First-principles data

We ran PET-MAD-S 1.6 (machine-learned potential) on the (11-20) facet of Sr₂CuGa intermetallic [R3m, no. 160] (8.7 Å film) and found that its surface energy is 0.7 J/m².
We ran HSE06 on the (100) facet of magnesium cadmium telluride (MgCdTe₂) [Pmn2₁, no. 31] (11.4 Å film) and found that its surface energy is 0.3 J/m².
When the (100) facet of lanthanum copper sulfide (LaCuS₂) [Pnma, no. 62] (21.5 Å film) is calculated with vdW-DF-C09 (remark: doubtful: it includes the strain energy of another functional's geometry), the surface energy is 0.7 J/m².
When the (110) facet of Co₂PdAl₃ intermetallic [P4/mmm, no. 123] (5.9 Å film) is calculated with SevenNet-l3i5 (machine-learned potential), the surface energy is 1.6 J/m².
We ran HSE06 on the (100) cobalt distannide surface [I4/mcm, no. 140] (9.4 Å film) (remark: doubtful: it includes the strain energy of another functional's geometry) and found that its surface energy is 0.9 J/m².
We ran r²SCAN+rVV10 on the (100) facet of Sr₃Cu₂Ga₇ intermetallic [C2/m, no. 12] (13.7 Å film) (remark: doubtful) and found that its surface energy is 0.9 J/m².
When the (0001) facet of Nb₂V₃Mo₂ intermetallic [R-3m, no. 166] (6.2 Å film) is calculated with PBEsol, the surface energy is 3.2 J/m².
When the (11-20) facet of PdNi₃ intermetallic [R-3m, no. 166] (7.7 Å film) is calculated with PET-OMat-S (machine-learned potential), the surface energy is 1.9 J/m².
When the (11-20) facet of strontium lanthanum platinum arsenide (SrLaPt₂As₂) [P-3m1, no. 164] (6.4 Å film) is calculated with PET-OMat-S (machine-learned potential), the surface energy is 0.9 J/m².
When the (110) facet of V₅Cr₄ intermetallic [I4/mmm, no. 139] (12.3 Å film) is calculated with LDA (remark: doubtful: it includes the strain energy of another functional's geometry), the surface energy is 3.3 J/m².
We ran PBEsol on the (001) surface of BiO2 [C2/c] (6.6 Å film) and found that its surface energy is 0.8 J/m².
We ran HSE12 on the (110) facet of ScTiAg₄ intermetallic [P4/mmm, no. 123] (9.7 Å film) (remark: doubtful: it includes the strain energy of another functional's geometry) and found that its surface energy is 1.1 J/m².
When the (110) facet of calcium technetium fluoride (CaTcF₆) [Fm-3m, no. 225] (8.8 Å film) is calculated with r2SCAN, the surface energy is 0.5 J/m².
We ran r²SCAN+D3(BJ)-ATM on the (11-20) surface of InAl3BAs5 [R3m] (7.9 Å film) and found that its surface energy is 0.7 J/m².
When the (100) facet of rubidium chloride (RbCl₃) [P-1, no. 2] (16.5 Å film) is calculated with HSE06, the surface energy is 0.1 J/m².
We ran PBEsol on the (110) Sn₄SeTe₃ surface [P2/c, no. 13] (11.1 Å film) and found that its surface energy is 0.3 J/m².
When the (010) BiAs₃Se₆ surface [P2₁/m, no. 11] (3.8 Å film) is calculated with HSE06 (remark: doubtful: it includes the strain energy of another functional's geometry), the surface energy is 0.0 J/m².
When the (010) facet of thorium zirconium titanium oxide (ThZrTiO₆) [Cm, no. 8] (5.8 Å film) is calculated with PBEsol, the surface energy is 1.0 J/m².
We ran WC on the (100) Na₃H₂I surface [Immm, no. 71] (8.6 Å film) (remark: doubtful: it includes the strain energy of another functional's geometry) and found that its surface energy is 0.3 J/m².
When the (001) facet of Co₄Ni₅ intermetallic [I4/mmm, no. 139] (5.2 Å film) is calculated with HSE06 (remark: doubtful: it includes the strain energy of another functional's geometry), the surface energy is 1.5 J/m².
When the (110) facet of yttrium aluminum carbide (YAlC) [Cmcm, no. 63] (13.0 Å film) is calculated with r²SCAN+SOC (remark: doubtful: it includes the strain energy of another functional's geometry), the surface energy is 2.2 J/m².
We ran BEEF-vdW on the (100) facet of LaRhNiAl₂ intermetallic [P4/nmm, no. 129] (8.5 Å film) (remark: doubtful: it includes the strain energy of another functional's geometry) and found that its surface energy is 1.4 J/m².
We ran SOGGA on the (100) Li₂BaSiTe₄ surface [I-42m, no. 121] (3.7 Å film) (remark: doubtful: it includes the strain energy of another functional's geometry) and found that its surface energy is 0.4 J/m².
When the (11-20) facet of strontium copper selenide (SrCu₂Se₂) [P-3m1, no. 164] (4.1 Å film) is calculated with PBEsol, the surface energy is 0.4 J/m².